Crystal & Space group & System & Theory & Remark & Result \\
\hline
LiAgTa2O6 & R32, No. 155 & +3% biaxial strain in the (0001) plane & PBE & - & strain-induced change in total energy 13.74 meV/atom; mean in-plane stress σ_∥ (positive = tensile) 6.030 GPa \\
WMoTe4 & Cm, No. 8 & +2% biaxial strain in the (100) plane, other dimensions held & rev-vdW-DF2 & - & strain-induced change in total energy 9.024 meV/atom; mean in-plane stress σ_∥ (positive = tensile) 2.886 GPa \\
CaMg2Sb2 & P-3m1, No. 164 & +2.4% biaxial strain in the (10-10) plane & LDA & - & strain-induced change in total energy 8.351 meV/atom; mean in-plane stress σ_∥ (positive = tensile) 1.996 GPa \\
ZrTi4N5 & Immm & +1% biaxial strain in the (001) plane & PET-OMAD-S (machine-learned potential) & - & strain-induced change in total energy 2.889 meV/atom; mean in-plane stress σ_∥ (positive = tensile) 4.611 GPa \\
Mg2Zn2SeTe3 & Fmm2, No. 42 & -1.5% uniaxial strain along [100], other dimensions held & LDA & - & strain-induced change in total energy 1.554 meV/atom; axial stress under uniaxial loading (tensile positive) -1.186 GPa \\
WN & P63mc & +4.5% shear strain between [0001] and [1-100] & PET-OMAD-S (machine-learned potential) & - & strain-induced change in total energy 7.003 meV/atom; shear component of the stress tensor 4.179 GPa \\
PbSn4Se5 & I4/mmm, No. 139 & -0.8% biaxial strain in the (001) plane & PBEsol & - & strain-induced change in total energy 1.736 meV/atom; mean in-plane stress σ_∥ (positive = tensile) -1.289 GPa \\
pyrochlore La2Ti2O7 & Fd-3m, No. 227 & +1.5% uniaxial strain along [110] & PET-OMAD-S (machine-learned potential) & - & strain-induced change in total energy 1.461 meV/atom; axial stress under uniaxial loading (tensile positive) 2.312 GPa \\
Sc5In2N7 & Immm, No. 71 & -2.4% uniaxial strain along [100] & PBEsol & - & strain-induced change in total energy 8.117 meV/atom; axial stress under uniaxial loading (tensile positive) -9.285 GPa \\
Co4NiSi10 & I4/mmm, No. 139 & -3% biaxial strain in the (110) plane & PET-OMat-S (machine-learned potential) & - & strain-induced change in total energy 15.18 meV/atom; mean in-plane stress σ_∥ (positive = tensile) -5.635 GPa \\
FeCoB2 & P2_1/m, No. 11 & +1.6% biaxial strain in the (001) plane, other dimensions held & PBE & doubtful & strain-induced change in total energy 8.215 meV/atom \\
WSeTe & - & atomically thin sheet, +6% uniaxial strain along a shortest lattice vector & PET-OMat-S (machine-learned potential) & - & strain-induced change in total energy 25.84 meV/atom; uniaxial stress as force per unit width (positive for tension) 3.609 N/m \\
α-quartz SiO2 & - & +3% biaxial strain in the (11-20) plane, other dimensions held & non-SCC DFTB (tight binding) & - & strain-induced change in total energy 5.373 meV/atom; mean in-plane stress σ_∥ (positive = tensile) 2.450 GPa \\
Mg3GaAlO6 & R3m, No. 160 & +1.5% uniaxial strain along [0001], other dimensions held & PBE & - & strain-induced change in total energy 1.896 meV/atom; axial stress under uniaxial loading (tensile positive) 3.590 GPa \\
TiMoC & P3m1 & +2.4% biaxial strain in the (10-10) plane, other dimensions held & PET-OMat-S (machine-learned potential) & - & strain-induced change in total energy 21.84 meV/atom; mean in-plane stress σ_∥ (positive = tensile) 10.97 GPa \\
GeSi4C4Sn & P3m1 & +0.75% biaxial strain in the (0001) plane & rev-vdW-DF2 & - & strain-induced change in total energy 1.946 meV/atom; mean in-plane stress σ_∥ (positive = tensile) 3.049 GPa \\
GaAlSb2 & P3m1 & +2% biaxial strain in the (11-20) plane, other dimensions held & PBEsol & - & strain-induced change in total energy 8.601 meV/atom; mean in-plane stress σ_∥ (positive = tensile) 2.317 GPa \\
IrPtSi2 & P2_1/m, No. 11 & +1.5% biaxial strain in the (100) plane & PET-MAD-S 1.6 (machine-learned potential) & - & strain-induced change in total energy 6.820 meV/atom; mean in-plane stress σ_∥ (positive = tensile) 4.847 GPa \\
GeSb2S4 & - & atomically thin sheet, -2.4% uniaxial strain in its plane, at right angles to a shortest lattice vector & rev-vdW-DF2 & - & strain-induced change in total energy 3.126 meV/atom; uniaxial stress as force per unit width (positive for tension) -2.186 N/m \\
Sr4Bi3 & I-43d, No. 220 & +1.2% uniaxial strain along [111] & PBEsol & - & strain-induced change in total energy 0.361 meV/atom; axial stress under uniaxial loading (tensile positive) 0.357 GPa \\
CoB & Pnma & -2.25% biaxial strain in the (001) plane & PBEsol & - & strain-induced change in total energy 13.49 meV/atom; mean in-plane stress σ_∥ (positive = tensile) -13.15 GPa \\
paraelectric LiTaO3 & - & +1% uniaxial strain along [0001] & PBEsol & - & strain-induced change in total energy 0.718 meV/atom; axial stress under uniaxial loading (tensile positive) 2.227 GPa \\
SrSnO3 & Imma & +1.6% uniaxial strain along [100] & rigid-ion Morse (force field) & - & strain-induced change in total energy 2.377 meV/atom; axial stress under uniaxial loading (tensile positive) 3.539 GPa \\
BaLaFe2O6 & Fm-3m, No. 225 & -2% uniaxial strain along [111] & SevenNet-l3i5 (machine-learned potential) & - & strain-induced change in total energy 3.092 meV/atom; axial stress under uniaxial loading (tensile positive) -3.953 GPa \\